KBaTaS4 (potassium barium tantalum sulfide) in I-4 / r2SCAN / formation energy per atom -1.60 eV atom⁻¹
KNiP3O9 in R3 / PBE / net magnetic moment μ 0.14 Bohr magnetons per atom
RbMo2F7 (rubidium molybdenum fluoride) in Fm-3m, element: Mo / r2SCAN+U+V (U and V by linear response) / largest magnetic moment on any atom calculated with r2SCAN+U+V 1.76 μ_B
Li6MgHfO6 (lithium magnesium hafnium oxide) in R3 / HSE06 / calculated min. direct gap 6.85 eV